Computed values

Compound, Symmetry, Case, Theory, Remark, CBM depth below vacuum [eV]
InSbSTe2, "R3m, No. 160", "nanosheet, 2 layers", MS2, doubtful, 5.4
NbGaO4 (100) surface, "C2/m, No. 12", 11.9 Å film, r2SCAN, -, 4.3
WTe2, -, sheet, r2SCAN, -, 3.7
3R-MoSe2, -, "nanosheet, 4 layers", HSE06@PBE, doubtful, 3.8